Computed values

optB88-vdW//rev-vdW-DF2 run on the reaction Rh(hfac)(CO)2* → Rh(CF3C(O)CC(CF3)O)(CO)2* + H* on Rh(111) precovered with 23.5 B per nm², 1.57 nm² cell, hfac: hexafluoroacetylacetonate (remark: the same calculation in rev-vdW-DF2 missed its lab check on clean surfaces' barriers; the layer has a lower arrangement that the search missed; the barrier may be too high, as the path starts above the reactants' lowest state; the surface itself rearranges; the layer rearranges into a higher form than its reference, and a lower one may exist; the search may have missed a lower arrangement of the layer; only an estimate, as no saddle converged) finished: apparent activation energy relative to the gas-phase reactant = -1.31 eV, difference in gas-referenced transition-state energy between the covered and clean surfaces (covered − clean) = 0.61 eV
LAK on r2SCAN geometries run on a-GaZnO (Ga:Zn = 5:1), nearest metal to an H on metal at an O vacancy holding one H (charge -1; with two electrons trapped on metals) (remark: such values missed their lab check; a learned potential made the glass) finished: absolute ⁶⁷Zn C_Q (mean of 4 sites where that metal is Zn) = 22.4 MHz, smallest magnitude of C_Q = e²qQ/h for ⁶⁷Zn among 4 sites where the species is Zn = 13.7 MHz, max abs(C_Q) of ⁶⁷Zn over 4 sites where the atom is Zn = 29.4 MHz, 1σ variation over 4 Zn sites in the unsigned ⁶⁷Zn NMR quadrupolar coupling C_Q = 7.1 MHz
DFT-HSE06 run on monoclinic zirconia, Ag incorporated on the Zr sublattice (Ag_Zr), charge 0, spin 1/2, about C1 symmetry, nucleus: Zr with 7 O at 2.08 to 2.18 Å, 2.08 Å from the atom with the most spin (remark: a lower, rearranged state exists; the isotropic part is numerically unsure by about 3 MHz; the isotropic part lacks core polarization) finished: ⁹¹Zr isotropic hyperfine coupling constant = 13.7 MHz
ωB97M-V/SMD//B3LYP-D4 run on first transition state in the aqueous cleavage of the Ge-O bond of Ge(GeH3)2(OH)-OGeH3 (a cluster model of germanium's native oxide) by H2O2 (keeping its O-O bond), 3 further explicit waters, etchant at 1 mol/L, associative path; at this point: Ge-O forms and 2 H transfers finished: Ge-O Wiberg bond order (bond to the leaving group) = 0.65, partial charge on the central Ge from IAO population analysis = 0.87 e, IAO charge q(O) of the leaving atom = -0.88 e, Ge-O WBO (bond being formed) = 0.34
r2SCAN molecular dynamics run on bare cubic TaN(100), recoil ejection of Ta from the surface, single recoil event of 9.477 eV, Ta knocked outward at 0° to the surface normal, starting 0.35 Å below the highest atom, 5 Ta-N bonds to the substrate, 0.77 nm² supercell at 0 K finished: height of the Ta atom above its initial position at 16.41 fs = 0.51 angstrom, height of the Ta atom above its initial position at 36.06 fs = 1.07 angstrom, height of the Ta atom above its initial position at 55.71 fs = 1.56 angstrom, height of the Ta atom above its initial position at 78.17 fs = 2.02 angstrom, height of the Ta atom above its initial position at 109.04 fs = 2.50 angstrom, height of the Ta atom above its initial position at 151.15 fs = 3.01 angstrom
DFT-r2SCAN run on In-Ga-Zn oxide (amorphous, 3:1:1 metal atomic ratio), O atom (bonded to 2 In and 1 Zn; 3.83 Å from the defect) at an O vacancy holding one H (charge +1; as H on metal; the missing O was bonded to 3 In and 1 Zn; nearest metals In at 2.1 Å, In at 2.2 Å, Zn at 2.6 Å, In at 2.7 Å and Zn at 2.9 Å) (remark: such values missed their lab check; a learned potential made the glass) finished: C_Q (e²qQ/h) of ¹⁷O = 6.05 MHz, electric field gradient asymmetry parameter = 0.11
LDA on r2SCAN+rVV10 geometries run on isolated slab with 8 metal-atom layers built from bulk antipolar Pbca Hf₀.₅Zr₀.₅O₂ in the (011) orientation, 6 H₂O adsorbed on each side of the slab per 73 Å² cell, Hf and Zr on alternating planes, indexed to a 10.0 × 5.2 × 5.1 Å bulk cell (remark: not checked against measurements; some molecules are loosely bound and turn easily; sensitive to the arrangement of H) finished: abs(E_vac(top face) − E_vac(bottom face)) = 0.14 eV
binary-encounter-Bethe (BEB) theory on G0W0 levels//ωB97X-D3(BJ) run on gaseous Ge(MeCp)2, name: bis(methylcyclopentadienyl)germanium (remark: not checked against measurements) finished: electron ionization (EI) cross-section peak energy = 68 eV
HSE06 on r2SCAN geometries run on amorphous In-Zn oxide (In:Zn = 5:1), Zn atom (bonded to 4 O; 2.25 Å from the defect) at interstitial H (charge -1; as H on metal; nearest metals In at 1.8 Å, In at 1.9 Å, Zn at 2.2 Å, Zn at 3.5 Å and In at 3.5 Å) (remark: such values missed their lab check; a learned potential made the glass; usually not the lowest form at this charge) finished: C_Q(⁶⁷Zn) = 21.7 MHz
RPBE on r2SCAN+rVV10 geometries run on one Zn atom on free-standing monolayer 1H-MoTe2 with two Te vacancies, one in each face and as close as they can be (remark: not checked against measurements; the path didn't fully converge; may not be converged; assumes that the spin changes freely; leaving the opening costs more; at its deepest site the atom has taken the place of one Mo, which it pushed off) finished: activation energy for penetration of the sheet from its lowest-energy site = 0.67 eV
r2SCAN+rVV10 run on H-passivated Si(100)-2×1 surface made up of H–Si–Si–H dimers, band of the skeletal bend at C bonded to two C and O (mixed with the rock of CH3 bonded to C; antisymmetric Ir-O stretch of O bonded to C and Ir; the 2nd highest in wavenumber of 4 such; 6 modes per cell) at the reacting site after the step Si-H* + Ir(acac)3 → Si-Ir(acac)2* + Hacac, computational cell 1.2 nm² in area (remark: not checked against measurements; the product may have lower forms) finished: out-of-plane IR intensity per cell = 2.1 km/mol
DFT-HSE06 run on zinc-blende SiGe (F-43m), Mn on Si's site, an ordered alloy, charge -1, spin 2, about Cs symmetry, nucleus: Ge with 3 Si at 2.37 to 2.39 Å and 1 Mn at 2.52 Å, 2.52 Å from the atom with the most spin (remark: may be spin-contaminated; the isotropic part lacks core polarization) finished: isotropic component of the germanium-73 hyperfine tensor = 15.1 MHz, ⁷³Ge anisotropic hf coupling A_aniso (A∥ = A_iso + 2A_aniso) = 3.45 MHz
r2SCAN + T-matrix run on GaAs (gallium arsenide), Si interstitial (Siᵢ), charge-neutral (remark: not checked against measurements; its structure depends on the supercell's size) finished: frequency of the lowest phonon-scattering resonance, sharp or broad, determined from scattering phase shifts = 1.1 THz
DFT-HSE06 run on Al₂SiO₅/GaN(0001) interface with a nearby nitrogen vacancy, GaN side of interface 2, the N-face (0001̄) of GaN facing Al₂SiO₅, 0.8 Å in, 3 Ga and 1 Si neighbours (remark: one site in one model) finished: total spin magnetisation in charge state +2 = 1 Bohr magnetons, nearest Ga–Ga spacing across the vacancy for q = +2 = 3.30 angstrom, Hirshfeld spin moment of the Ga atom carrying the most spin, charge state +2 = 0.24 Bohr magnetons
harmonic transition-state theory on rev-vdW-DF2 run on Si₃H₈(ads) → SiH₃SiHSiH₃(ads) + H(ads) on MoSi₂(112) (tetragonal, Si termination, Br precoverage 6.5 nm⁻²), slab area 1.24 × 10⁻¹⁴ cm² per cell (remark: this method missed its lab check on clean surfaces' barriers; the surface itself rearranges; the layer rearranges into a higher form than its reference, and a lower one may exist; the layer has a lower arrangement that the search missed) finished: log10 of the backward rate constant in site⁻¹ s⁻¹ at 300 °C and unit coverages = 2.2
DFT-HSE06 run on diamond (carbon), Si–S defect pair (Si_C–S_C), charge -1, spin 1/2, about Cs symmetry, nucleus: C with 4 C at 1.50 to 1.57 Å, 1.5 Å from the atom with the most spin finished: smallest-magnitude principal value of the ¹³C hyperfine tensor = 34.5 MHz, principal ¹³C hyperfine coupling constant of intermediate magnitude = 34.7 MHz, largest-magnitude principal value of the ¹³C hyperfine tensor = 37.9 MHz, core-polarization correction to the ¹³C Fermi-contact hyperfine coupling = 2.84 MHz
r2SCAN+rVV10 run on α-cristobalite SiO₂(101) surface with 4.9 single silanol groups per nm², band of the umbrella of CH3 bonded to O (one mode per cell) at the reacting site after the step O-HfCl3* + MeOH → O-HfCl2(OMe)* + HCl (earlier: HfCl4 binds at O-H and loses Cl as HCl), computational cell 1.6 nm² in area (remark: such values missed their lab check in r2SCAN+rVV10; the product may have lower forms) finished: harm. freq. = 1468 cm^-1, harmonic frequency ω of the deuterated analog (D for H) = 1093 cm^-1
r2SCAN molecular dynamics run on amorphous HfO₂ loaded with 10.0 nm⁻² HF, starting from the bare surface, recoil ejection of H from the surface, T = 0 K, cell area A = 1.19 nm², E_recoil = 7.709 eV, outward and ⊥ surface, H bound to 1 surface F, height −2.12 Å relative to the topmost atom, single trajectory (remark: a learned potential made the glass) finished: instantaneous restoring force experienced by H at time 1.42 fs = 2.13 eV/Å, instantaneous restoring force experienced by H at time 2.96 fs = 4.71 eV/Å, instantaneous restoring force experienced by H at time 4.82 fs = 4.80 eV/Å, instantaneous restoring force experienced by H at time 7.19 fs = 2.44 eV/Å, instantaneous restoring force experienced by H at time 11.53 fs = 0.78 eV/Å, instantaneous restoring force experienced by H at time 18.55 fs = 0.16 eV/Å
LAK on r2SCAN geometries run on amorphous In-Ga oxide (In:Ga = 3:1), O atom (bonded to 3 In and 1 Ga; 3.03 Å from the defect) at an O vacancy (charge 0; the missing O was bonded to 4 In; nearest metals In at 1.7 Å, In at 2.3 Å, In at 2.6 Å, In at 2.7 Å and Ga at 2.9 Å) (remark: such values missed their lab check; a learned potential made the glass; it may ionize in a larger cell) finished: C_Q (e²qQ/h) of ¹⁷O = 1.77 MHz
RPBE on r2SCAN geometries run on AlSc (Pm3̄m), vacancy-mediated Na diffusion, Al-site substitutional–vacancy pair, vacancy also on the Al site (remark: the same calculation in r2SCAN missed its lab check; the whole cell distorts, so it may depend on the cell's size; an upper bound) finished: diffusion activation energy at constant vacancy concentration = 2.55 eV
DFT (LDA) run on polar orthorhombic (Pca21) Hf0.5Zr0.5O2 with N on 3.12% of the anion sites and compensating vacancies on 1.56% of the O sites, (111) film at -2% biaxial strain, one quasi-random Hf16Zr16O61N2 cell, uniform polarization reversal through the tetragonal structure (remark: not checked against measurements; the tetragonal structure is distorted) finished: transition-state energy for polarization switching, relative to the initial polar state = 43.3 meV per formula unit, E_reversed − E_initial (dopants fixed in place) = 26.5 meV per formula unit, spontaneous polarization P_s (half the switched charge along c) = 54.1 μC/cm2
DFT-r2SCAN run on RuSi (ruthenium monosilicide) (Pm3̄m), vacancy-mediated vanadium diffusion, at a Si lattice site with a paired Si vacancy, rich limits bounded by the pure elements or by spontaneously forming vacancies, no competing compounds included (remark: this method missed its lab check; the lone guest isn't fully relaxed; diffusion in real samples may be far faster) finished: Ru-rich activation energy for diffusion via equilibrium vacancies = 3.91 eV, Si-rich activation energy for diffusion via equilibrium vacancies = 4.18 eV
DFT-r2SCAN run on α-In₂Se₃-type monolayer of AlInSSe₂ with Se-Al-S-In-Se stacking from the bottom, relaxed from a polar starting structure with the fourfold-coordinated metal at the bottom and the sixfold-coordinated one on top (remark: not checked against measurements) finished: valence band maximum with respect to the top-surface vacuum level = -6.492 eV, CBM energy referenced to the top-surface vacuum level = -4.824 eV
r2SCAN+rVV10 run on O₂ adsorbed on fluorinated hexagonal La₂O₃(0001) with 15.0 F per nm², 0.83 intact molecules per nm² (remark: one of several forms of this termination; the surface is metastable, as it has a lower form) finished: min. d(O–La), adsorbate O to surface La = 3.03 angstrom, largest change in O–O bond distance upon adsorption = -0.001 angstrom
DFT-PBEsol run on adsorbed Cr monomer at a type-B step (triangular microfacet) on Ir(111) finished: step-foot site energy referenced to the terrace = -0.784 eV
HSE06 on r2SCAN geometries run on In-Ga-Zn oxide (amorphous, 4:1:1 metal atomic ratio), O atom (bonded to 3 In and 1 Zn at 2.10 to 2.23 Å), melt-quench model no. 5, without defects (remark: such values missed their lab check; a learned potential made the glass) finished: C_Q (e²qQ/h) of ¹⁷O = -2.85 MHz
rev-vdW-DF2 on r2SCAN+rVV10 geometries run on organosilicate glass (SiCOH) with CH3/Si = 1/3 (Si₃₀C₁₀O₅₅H₃₀ model), reaction Si-CH3 + H2S → Si-SH + CH4 of one molecule with one Si-CH3 bond, a single typical 1.84 Å bond between the attacked Si (bound to 3 O, 1 C) and the leaving C (bound to 3 H, 1 Si, angles to the bond 107°, 113°, 114°) (remark: barely checked against measurements; the glass is a bond-switching model; probably about 0.2 eV too low, to judge by coupled cluster on molecules) finished: transition state energy E_TS (referenced to the free gas and pristine glass) = 2.30 eV, activation energy E_a from the lowest-energy pre-reaction state at the bond = 2.73 eV
harmonic transition-state theory on rev-vdW-DF2 run on dissociation of adsorbed CH₃CH₂I into adsorbed C₂H₅ and I on Ru(0001) with 1.3 preadsorbed ethylbenzene molecules per nm², 1.59 nm² cell, PhEt: ethylbenzene (remark: this method missed its lab check on clean surfaces' barriers; any barrier to entering the layer is left out) finished: log10 of the reactive sticking coefficient at 300 °C, neglecting site blocking by the layer = 0.0
DFT-r2SCAN run on In-Ga-Zn oxide (amorphous, 1:4:1 metal atomic ratio), Zn atom (bonded to 4 O; 3.71 Å from the defect) at interstitial H (charge -1; as H on metal; nearest metals Ga at 1.6 Å, Ga at 1.6 Å, Ga at 2.5 Å, Ga at 3.1 Å and Ga at 3.3 Å) (remark: such values missed their lab check; a learned potential made the glass; usually not the lowest form at this charge; includes a lasting rearrangement of the glass) finished: C_Q(⁶⁷Zn) = -24.0 MHz, electric field gradient asymmetry parameter = 0.51
r2SCAN+rVV10 run on BaZrO₃ in the perovskite structure with 1 H_i and 1 Zr-site In per 8 f.u., most stable of the arrangements considered, mechanically free, symmetry Pm (remark: not checked against measurements) finished: average distance from Ba to its bonded neighbors = 2.946 angstrom, shortest nearest-neighbour bond length at Ba sites = 2.794 angstrom, effective CN of Ba atoms = 11.4, maximum atomic displacement of Ba relative to its ideal position = 0.11 angstrom, average distance from Zr to its bonded neighbors = 2.100 angstrom, shortest nearest-neighbour bond length at Zr sites = 1.963 angstrom
DFT-HSE06 run on wurtzite BeO (P63mc), interstitial K (remark: a lower state may be missing; the carriers may be the host's own; the host's gap may be too narrow; this method missed its lab check) finished: (0/+1) charge transition level above the VBM = 6.92 eV, (0/+1) charge transition level below the CBM = 2.65 eV
DD-PBE0 on HSE06 geometries run on ZrSiO₄ (zirconium silicate) (I4₁/amd), La incorporated on the Zr sublattice (La_Zr), charge +1, spin 1, about C1 symmetry, nucleus: O with 1 Si at 1.66 Å and 2 Zr at 2.23 to 2.29 Å, 5.67 Å from the atom with the most spin (remark: the defect's images may have set the spin's place; the sign means little, as η is near 1) finished: electric quadrupole interaction constant eQV_zz/h of O-17 = -4.55 MHz